DFT results

stannite Cu2CdSiTe4 (space group I-42m), Ge substituting for Cu, 1 in 8 by r2SCAN+D3(BJ) → computed widest band gap in the vicinity of the Fermi level 0.328 eV, computed energy gap between occupied and unoccupied states 0.000 eV
ThNI (space group P4/nmm), sheet, 1 layer by TASK → CBM depth below vacuum 2.5 eV
stannite Cu2CdGeTe4, Bi replacing Te (Bi(Te)), 1 in 16 by DFT-r2SCAN → substitution energy 1.2 eV
As2 Cu5 Sb1 Se8 (space group P1, #1), far pair by DFT (LDA) (remark: doubtful: it includes the strain energy of another functional's geometry) → E_int of the pair (< 0 for attraction) -0.781 eV
Lu2 O7 Si2 (space group C2/m, #12), Ta replacing Lu (Ta(Lu)), 12.5% Ta by DFT-PBEsol → cell spin magnetic moment 2 μ_B, maximum spin magnetic moment on a single atom 0.942 μ_B
CdBiS2Cl (space group C2/m), (110) surface, 11.3 Å film by DFT-PBEsol → computed band gap 2.0 eV
Pt2 S10 Sn3 (space group C2/m, #12), two-dimensional (2D) nanosheet, 1 layer by r2SCAN+rVV10 → ionisation energy 6.7 eV
C1 O5 Sc5 (space group C2/m, #12) by DFT-PBEsol → density of states within about 0.4 eV of the Fermi energy 0.178 states/eV per atom
Mg1 Rh1 Ru1 Zr1 (space group F-43m, #216) by r2SCAN+D3(BJ)-ATM (remark: doubtful: it includes the strain energy of another functional's geometry) → heat of formation -0.6 eV per atom
Cl6 Mo1 Na3 (space group P-31c, #163), neutral Na vacancy defect (Vac(Na)) (site 1 of 2), 40-atom cell, from the pure elements by r2SCAN+rVV10 (remark: doubtful: the run may have ended in a false, metastable or unconverged electronic or spin state) → E_f 3.8 eV
Na3SbCo2O6 (space group C2/m), (010) surface, 4.5 Å film by BLYP → electron work function 3.0 eV
ordered Ge0.125Si0.875 (space group P2/c, #13), neutral Si vacancy defect (Vac(Si)) (site 2 of 4), 32-atom cell, Si-rich by DFT (LDA) (remark: doubtful: it includes the strain energy of another functional's geometry) → E_f 3.8 eV
Ba4 F10 Sn1 (space group I4/m, #87), (100) facet, 9.6 Å film by DFT-HSE06 → computed direct gap Eg,dir 3.709 eV
Ag1 Mg1 Pt1 Zr1 (space group F-43m, #216), (110) facet, 9.3 Å film by mBEEF (remark: doubtful: it includes the strain energy of another functional's geometry) → surface energy per unit area 1.3 J m⁻²
Nb1 Te8 Zr3 (space group R-3m, #166), Ta replacing Nb (Ta(Nb)), 1 in 4 by r2SCAN+D3(BJ) → lattice parameter along the a axis 7.785 Å, lattice constant c 21.01 Å, mean dopant–neighbour distance over the 6 closest atoms 2.816 Å, relative change in mean atomic volume 0.022 %
Ir2 Mg6 Rh1 (space group P-3m1, #164) by PET-OMAD-S (machine-learned potential) → heat of formation -0.3 eV per atom
Fe1 Rh1 Ti4 (space group P4/mmm, #123), (110) facet, 4.2 Å film by DFT-HSE06 (remark: doubtful: it includes the strain energy of another functional's geometry) → surface energy per unit area 2.3 J m⁻²
Au1 Ba5 Rh2 (space group Fmmm, #69), Ga replacing Au (Ga(Au)), 1 in 4 by vdW-DF3-opt2 → density of states within about 0.4 eV of the Fermi energy 0.679 states/eV per atom
Cl2 O4 Pb1 Sb2 Sn1 (space group Amm2, #38) by DFT-PBEsol → heat of formation -1.4 eV per atom
TaWSe4 (space group Pmma), sheet, 2 layers by DFT-HSE06 → computed band gap 0.0 eV
ordered In0.2Ga0.6Al0.2P (space group Cm, #8), (010) facet, 5.9 Å film by DFT-PBEsol → surface energy per unit area 0.9 J m⁻²
BaIrRhB2 (space group I-4m2), (100) surface, 5.8 Å film by MS-B86bl → electron work function 3.6 eV
In7GaSe8, sheet by HISS (remark: doubtful) → CBM depth below vacuum 4.1 eV
Te4 V1 (space group P4/mcc, #124), (100) facet, 19.1 Å film by DFT-PBEsol (remark: doubtful: the cells may differ in a second way, such as a distortion that only some of them made, so their differences needn't come from the stated change) → shortest nearest-neighbor distance 2.710 Å
Fe1 Nb2 Te6 (space group C2/m, #12) by MACE-MPA-0 (machine-learned potential) (remark: doubtful: it includes the strain energy of another functional's geometry) → heat of formation -0.3 eV per atom
ordered Ta0.5Nb0.5N (space group P3m1, #156) by MACE-MPA-0 (machine-learned potential) → elastic constant C44 156.7 GPa, Poisson's ratio νH in the Hill approximation 0.281
C3 Hf2 Zr2 (space group P-1, #2), (001) facet, 11.2 Å film by DFT-r2SCAN → surface energy per unit area 2.2 J m⁻²
Zr3IrN (space group Cmcm), neutral N vacancy, 30-atom cell, from the pure elements by PET-OMAD-S (machine-learned potential) → E_f 4.2 eV
Co1 Fe4 Ga2 (space group R-3m, #166), (0001) facet, 17.4 Å film by DFT-HSE06 → magnetization M 1.8 μB per atom
Ca1 Ge1 Sr1 (space group P4/nmm, #129), (100) facet, 12.2 Å film by LAK (remark: doubtful: it includes the strain energy of another functional's geometry) → surface energy per unit area 0.7 J m⁻²
SrCaHf2O6 (space group Imm2), In substituting for Hf, 1 in 6 by AK13 → cell spin magnetic moment 1 μ_B, maximum spin magnetic moment on a single atom 0.140 μ_B
AcZn2VN4 (space group I-42m) by BEEF-vdW → computed direct gap Eg,dir 1.567 eV